Simulation summary

crystal & symmetry & system & theory & remark & result \\
\hline
ZrVMoN$_{3}$ & I4mm & - & MACE-MPA-0 (machine-learned potential) & without LO-TO splitting & highest phonon wavenumber at q = 0 (without LO–TO splitting) 593 cm-1 \\
Lu$_{3}$O$_{4}$At & P4/mmm & - & PET-MAD-S 1.6 (machine-learned potential) & - & single-crystal elastic constant C44 19.00 GPa; Poisson's ratio (Hill) 0.244 \\
CdMnAu$_{2}$ & Fm-3m & - & SevenNet-l3i5 (machine-learned potential) & - & lowest optical phonon frequency at Γ (imaginary shown as negative) 69.99 cm-1 \\
In$_{3}$AlNAs$_{3}$ & P3m1 & (0001) biaxial strain, ε$_{∥}$ = +2.4%, ε$_{⊥}$ = 0 & r2SCAN & - & mean NN distance 2.434 Å; min. In–1NN distance 2.173 Å; longest In bond length in the first coordination shell 2.683 Å \\
NaCdInCl$_{6}$ & P312 & - & DD-r2SCANH & - & computed E$_{gap}$ 6.48 eV \\
SrAu4Sn & F-43m & - & HSE06 & doubtful: it includes the strain energy of another functional's geometry & enthalpy of formation -0.40 eV atom⁻¹ \\
ordered In$_{0.75}$Ga$_{0.25}$Se & P3m1 & -0.8% strain applied along the [11-20] axis & PET-OMat-S+D3(BJ) (machine-learned potential) & - & cell volume per atom 28.0 Å³ per atom \\
ordered Ta$_{0.1}$Nb$_{0.9}$ & P4/mmm & (001) biaxial strain, ε$_{∥}$ = +2%, ε$_{⊥}$ = 0 & PBEsol & doubtful & strain energy 15.73 meV per atom \\
Ta$_{2}$Mo$_{5}$ & R-3m & -2% (10-10) biaxial strain & r2SCAN & - & unit cell dimension a 4.556 Å; unit cell dimension c 19.04 Å; calculated density 12.51 g/cm3; mean NN distance 2.678 Å; min. Ta–1NN distance 2.726 Å; longest Ta bond length in the first coordination shell 3.198 Å \\
Cd7BeS6Se2 & P3m1 & - & r2SCAN & - & enthalpy of formation -0.78 eV atom⁻¹ \\
ordered In$_{0.4}$Al$_{0.6}$P & R3m & +1% (0001) biaxial strain & PBEsol & - & m$_{h}$* (harmonic average over directions) 0.294 mₑ; strain energy 2.214 meV per atom; avg. in-plane stress (+ = tension) 1.590 GPa \\
InGaAl₄Se₆ & Cm & shear strain of +2.25% between the [010] and [001] directions & HSE06+D3 & - & computed minimum direct band gap 2.518 eV; strain energy 0.344 meV per atom; tangential stress 0.192 GPa \\
Ba2Si3O8 & C2/m & on the lattice of Sr2Si3O8 & HSE06 & - & mean NN distance 1.834 Å; Ba-site bond length averaged over the 6 nearest neighbours 2.519 Å \\
ordered Mg$_{0.5}$Cd$_{0.5}$S & P4/mmm & same cell size and shape as MgCdSe$_{2}$ & PBEsol & - & Hill shear modulus 27.19 GPa; Young's modulus E in the Hill approximation 67.14 GPa; single-crystal elastic constant C11 85.78 GPa; single-crystal elastic constant C12 9.97 GPa; single-crystal elastic constant C13 30.84 GPa; single-crystal elastic constant C33 64.73 GPa \\
Ti3S & P6322 & - & r2SCAN & - & cell volume per atom 17.0 Å³ per atom \\
CaO$_8$P$_2$Ti & C2/m & - & r2SCAN & doubtful & electron effective mass m* 2.57 mₑ \\
Mg$_{5}$SnS$_{4}$Te$_{2}$ & P3m1 & - & CAM-B3LYP & - & computed E$_{gap}$ 4.11 eV \\
MoZrTi2O8 & P422 & at 4.5 GPa & PBEsol & - & cell volume per atom 9.8 Å³ per atom \\
CsPo & P6$_{3}$/mmc & - & HSE06 & - & computed E$_{gap}$ 0.00 eV \\
Ca2PdIrIn & Pmmn & Pmmn order with 0% unlike pairs & r2SCAN & - & cell volume per atom 22.6 Å³ per atom \\
V$_{2}$Ir$_{3}$Zn & P4/mmm & pressure: 4.5 GPa & PBEsol+SOC & - & computed E$_{gap}$ 0.00 eV \\
ordered Sn$_{1.5}$Si$_{1.5}$C & P3m1 & - & MACE-MPA-0 (machine-learned potential) & - & enthalpy of formation 0.17 eV atom⁻¹ \\
ordered LuInSe$_{0.5}$S$_{2.5}$ & Cm & - & HSE06+D3 & - & calculated density 5.355 g/cm3; mean NN distance 2.513 Å; unit cell dimension a 19.84 Å; b 3.968 Å; unit cell dimension c 6.873 Å; angle between the a and c axes of the conventional cell 110.2 degrees \\
Mg4Ag2Au4InPb & P2/m & - & r2SCAN+rVV10+SOC & doubtful: it includes the strain energy of another functional's geometry & enthalpy of formation -0.33 eV atom⁻¹ \\